Calculated properties

| Formula | Space group | Case | Functional | Remark | Result | experiment |
|---|---|---|---|---|---|---|
| cubic BaSi2 | - | +2% biaxial strain parallel to (111), zero out-of-plane strain | HISS | - | theoretical band gap 0.52 eV | unstrained BaSi2 (orthorhombic): band gap = 1.3 eV (polycrystal, resistivity vs temperature) |
| tetragonal CdRb2F2Cl2 | I4/mmm, tetragonal | - | DFT-LDA | doubtful: it includes the strain energy of another functional's geometry | energy of formation -2.26 eV per atom | - |